DFT results

β-Ga₂O₃, F_O-Hᵢ complex, lowest-energy configuration for each charge state
functional: HSE06 hybrid DFT
remark: the pair may not be bound; not checked against measurements
CTL (+2/0) referenced to the valence band edge, cell volume changed hydrostatically by -1.5%: 3.869 eV
CTL (+2/0) referenced to the valence band edge, cell volume changed hydrostatically by +1.5%: 3.826 eV
(+2/0) charge transition level above the VBM at -2% biaxial strain in the (001) plane: 3.812 eV
(+2/0) charge transition level above the VBM at +2% biaxial strain in the (001) plane: 3.784 eV
defect level E(+2/0) − Ev, uniaxially stressed along [100] to -1% strain: 3.861 eV
defect level E(+2/0) − Ev, uniaxially stressed along [100] to +1% strain: 3.831 eV

zinc-blende ZnS (F-43m), Hᵢ, lowest-energy configuration for each charge state
functional: HSE06 hybrid DFT
remark: not checked against measurements
CTL (+1/-1) referenced to the valence band edge, cell volume changed hydrostatically by -1.5%: 2.218 eV
CTL (+1/-1) referenced to the valence band edge, cell volume changed hydrostatically by +1.5%: 2.292 eV
(+1/-1) transition level above the valence band maximum under +2% biaxial (001) in-plane strain, for the lowest-energy orientation: 2.209 eV
(+1/-1) charge transition level above the VBM at -1% strain under uniaxial stress along [110], most favorable defect orientation: 2.202 eV
(+1/-1) charge transition level above the VBM at +1% strain under uniaxial stress along [110], most favorable defect orientation: 2.243 eV

InP, V_In-Hᵢ complex, lowest-energy configuration for each charge state
functional: HSE06 hybrid DFT
CTL (-1/-2) referenced to the valence band edge, cell volume changed hydrostatically by -1.5%: 0.617 eV
CTL (-1/-2) referenced to the valence band edge, cell volume changed hydrostatically by +1.5%: 0.688 eV
(-1/-2) transition level above the valence band maximum under -2% biaxial (001) in-plane strain, for the lowest-energy orientation: 0.569 eV
(-1/-2) transition level above the valence band maximum under +2% biaxial (001) in-plane strain, for the lowest-energy orientation: 0.599 eV
(-1/-2) charge transition level above the VBM at -1% strain under uniaxial stress along [110], most favorable defect orientation: 0.598 eV
(-1/-2) charge transition level above the VBM at +1% strain under uniaxial stress along [110], most favorable defect orientation: 0.644 eV

cubic BAs, V_As-V_B complex, lowest-energy configuration for each charge state
functional: HSE06 hybrid DFT
remark: not checked against measurements
CTL (+1/0) referenced to the valence band edge, cell volume changed hydrostatically by -1.5%: 0.008 eV
CTL (+1/0) referenced to the valence band edge, cell volume changed hydrostatically by +1.5%: 0.196 eV
(+1/0) transition level above the valence band maximum under +2% biaxial (001) in-plane strain, for the lowest-energy orientation: 0.082 eV
(+1/0) charge transition level above the VBM at +1% strain under uniaxial stress along [110], most favorable defect orientation: 0.085 eV

monoclinic HfO₂ (P2₁/c), Auᵢ, lowest-energy configuration for each charge state
functional: HSE06 hybrid DFT
remark: a doubtful state; not checked against measurements
CTL (+1/-1) referenced to the valence band edge, cell volume changed hydrostatically by -1.5%: 3.847 eV
CTL (+1/-1) referenced to the valence band edge, cell volume changed hydrostatically by +1.5%: 3.836 eV
(+1/-1) charge transition level above the VBM at -2% biaxial strain in the (001) plane: 3.864 eV
(+1/-1) charge transition level above the VBM at +2% biaxial strain in the (001) plane: 3.860 eV
defect level E(+1/-1) − Ev, uniaxially stressed along [100] to -1% strain: 3.848 eV
defect level E(+1/-1) − Ev, uniaxially stressed along [100] to +1% strain: 3.817 eV

monoclinic ZrO₂, Ge_Zr, lowest-energy configuration for each charge state
functional: HSE06 hybrid DFT
remark: the supercell may bias an open shell's anisotropy; not checked against measurements
CTL (+1/0) referenced to the valence band edge, cell volume changed hydrostatically by -1.5%: 0.618 eV
CTL (+1/0) referenced to the valence band edge, cell volume changed hydrostatically by +1.5%: 0.617 eV
(+1/0) charge transition level above the VBM at -2% biaxial strain in the (001) plane: 0.646 eV
(+1/0) charge transition level above the VBM at +2% biaxial strain in the (001) plane: 0.634 eV
defect level E(+1/0) − Ev, uniaxially stressed along [100] to -1% strain: 0.649 eV
defect level E(+1/0) − Ev, uniaxially stressed along [100] to +1% strain: 0.575 eV

C (Fd-3m), Cd_C, lowest-energy configuration for each charge state
functional: HSE06 hybrid DFT
CTL (+1/0) referenced to the valence band edge, cell volume changed hydrostatically by -1.5%: 1.613 eV
CTL (+1/0) referenced to the valence band edge, cell volume changed hydrostatically by +1.5%: 1.587 eV
(+1/0) transition level above the valence band maximum under -2% biaxial (001) in-plane strain, for the lowest-energy orientation: 1.306 eV
(+1/0) transition level above the valence band maximum under +2% biaxial (001) in-plane strain, for the lowest-energy orientation: 1.220 eV
(+1/0) charge transition level above the VBM at -1% strain under uniaxial stress along [110], most favorable defect orientation: 1.510 eV

InGaZnO4 (P2/m), F on O's site next to Li on Zn's site, with its cations ordered, in its lowest form at each charge
functional: HSE06 hybrid DFT
remark: the supercell may bias an open shell's anisotropy; not checked against measurements
CTL (+2/+1) referenced to the valence band edge, cell volume changed hydrostatically by -1.5%: 0.024 eV
CTL (+2/+1) referenced to the valence band edge, cell volume changed hydrostatically by +1.5%: 0.166 eV
defect level E(+2/+1) − Ev, uniaxially stressed along [100] to -1% strain: 0.104 eV
defect level E(+2/+1) − Ev, uniaxially stressed along [100] to +1% strain: 0.091 eV

c-BN, Co_B, lowest-energy configuration for each charge state
functional: HSE06 hybrid DFT
remark: the spin is unsure; not checked against measurements
CTL (+1/0) referenced to the valence band edge, cell volume changed hydrostatically by -1.5%: 1.054 eV
CTL (+1/0) referenced to the valence band edge, cell volume changed hydrostatically by +1.5%: 0.989 eV
(+1/0) transition level above the valence band maximum under -2% biaxial (001) in-plane strain, for the lowest-energy orientation: 1.024 eV
(+1/0) transition level above the valence band maximum under +2% biaxial (001) in-plane strain, for the lowest-energy orientation: 0.692 eV
(+1/0) charge transition level above the VBM at -1% strain under uniaxial stress along [110], most favorable defect orientation: 0.961 eV
(+1/0) charge transition level above the VBM at +1% strain under uniaxial stress along [110], most favorable defect orientation: 0.991 eV

bixbyite Sc₂O₃, V_Sc-Hᵢ complex, lowest-energy configuration for each charge state
functional: HSE06 hybrid DFT
remark: not checked against measurements
CTL (0/-2) referenced to the valence band edge, cell volume changed hydrostatically by -1.5%: 1.506 eV
CTL (0/-2) referenced to the valence band edge, cell volume changed hydrostatically by +1.5%: 1.497 eV
(0/-2) transition level above the valence band maximum under -2% biaxial (001) in-plane strain, for the lowest-energy orientation: 1.486 eV
(0/-2) transition level above the valence band maximum under +2% biaxial (001) in-plane strain, for the lowest-energy orientation: 1.418 eV
(0/-2) charge transition level above the VBM at -1% strain under uniaxial stress along [110], most favorable defect orientation: 1.510 eV
(0/-2) charge transition level above the VBM at +1% strain under uniaxial stress along [110], most favorable defect orientation: 1.498 eV

β-Si₃N₄, C_N-V_N complex, lowest-energy configuration for each charge state
functional: HSE06 hybrid DFT
remark: the supercell may bias an open shell's anisotropy; not checked against measurements
CTL (0/-1) referenced to the valence band edge, cell volume changed hydrostatically by -1.5%: 3.514 eV
CTL (0/-1) referenced to the valence band edge, cell volume changed hydrostatically by +1.5%: 3.509 eV
(0/-1) charge transition level above the VBM at -2% biaxial strain in the (001) plane: 3.519 eV
(0/-1) charge transition level above the VBM at +2% biaxial strain in the (001) plane: 3.520 eV
(0/-1) charge transition level above the VBM at -1% strain under uniaxial stress along [100], most favorable defect orientation: 3.404 eV
(0/-1) charge transition level above the VBM at +1% strain under uniaxial stress along [100], most favorable defect orientation: 3.384 eV

sapphire (Al₂O₃), N_O-Cuᵢ complex, lowest-energy configuration for each charge state
functional: HSE06 hybrid DFT
remark: the supercell may bias an open shell's anisotropy; not checked against measurements
CTL (+2/+1) referenced to the valence band edge, cell volume changed hydrostatically by -1.5%: 1.577 eV
CTL (+2/+1) referenced to the valence band edge, cell volume changed hydrostatically by +1.5%: 1.632 eV
(+2/+1) charge transition level above the VBM at -2% biaxial strain in the (001) plane: 1.535 eV
(+2/+1) charge transition level above the VBM at +2% biaxial strain in the (001) plane: 1.460 eV
(+2/+1) charge transition level above the VBM at -1% strain under uniaxial stress along [100], most favorable defect orientation: 1.573 eV
(+2/+1) charge transition level above the VBM at +1% strain under uniaxial stress along [100], most favorable defect orientation: 1.560 eV

GaAs, C_As-V_As complex, lowest-energy configuration for each charge state
functional: HSE06 hybrid DFT
remark: the pair may not be bound
CTL (0/-2) referenced to the valence band edge, cell volume changed hydrostatically by -1.5%: 1.091 eV
(0/-2) transition level above the valence band maximum under -2% biaxial (001) in-plane strain, for the lowest-energy orientation: 0.866 eV
(0/-2) charge transition level above the VBM at -1% strain under uniaxial stress along [110], most favorable defect orientation: 1.061 eV
(0/-2) charge transition level above the VBM at +1% strain under uniaxial stress along [110], most favorable defect orientation: 1.121 eV

zinc-blende SiC, V_Si, lowest-energy configuration for each charge state
functional: HSE06 hybrid DFT
remark: the same atoms are lower as another defect; the spin is unsure; not checked against measurements
CTL (+1/0) referenced to the valence band edge, cell volume changed hydrostatically by -1.5%: 0.093 eV
CTL (+1/0) referenced to the valence band edge, cell volume changed hydrostatically by +1.5%: 0.083 eV
(+1/0) transition level above the valence band maximum under -2% biaxial (001) in-plane strain, for the lowest-energy orientation: 0.004 eV
(+1/0) charge transition level above the VBM at -1% strain under uniaxial stress along [110], most favorable defect orientation: 0.035 eV
(+1/0) charge transition level above the VBM at +1% strain under uniaxial stress along [110], most favorable defect orientation: 0.059 eV

CuAu-I ordered In₀.₅Ga₀.₅As (P-4m2), As_Ga, chemically ordered alloy, most stable configuration at every charge state
functional: HSE06 hybrid DFT
remark: not checked against measurements
CTL (+2/+1) referenced to the valence band edge, cell volume changed hydrostatically by -1.5%: 0.277 eV
CTL (+2/+1) referenced to the valence band edge, cell volume changed hydrostatically by +1.5%: 0.266 eV
(+2/+1) charge transition level above the VBM at -2% biaxial strain in the (001) plane: 0.228 eV
(+2/+1) charge transition level above the VBM at +2% biaxial strain in the (001) plane: 0.270 eV
charge-state transition level (+2/+1) referenced to the VBM under uniaxial stress along [100] of the tetragonal cell giving -1% strain: 0.217 eV
charge-state transition level (+2/+1) referenced to the VBM under uniaxial stress along [100] of the tetragonal cell giving +1% strain: 0.237 eV

AlN, Zr_Al-V_Al complex, lowest-energy configuration for each charge state
functional: HSE06 hybrid DFT
remark: not checked against measurements
CTL (0/-1) referenced to the valence band edge, cell volume changed hydrostatically by -1.5%: 1.976 eV
CTL (0/-1) referenced to the valence band edge, cell volume changed hydrostatically by +1.5%: 1.980 eV
(0/-1) charge transition level above the VBM at -2% biaxial strain in the (001) plane: 2.222 eV
(0/-1) charge transition level above the VBM at +2% biaxial strain in the (001) plane: 1.744 eV
(0/-1) charge transition level above the VBM at -1% strain under uniaxial stress along [100], most favorable defect orientation: 2.016 eV
(0/-1) charge transition level above the VBM at +1% strain under uniaxial stress along [100], most favorable defect orientation: 1.932 eV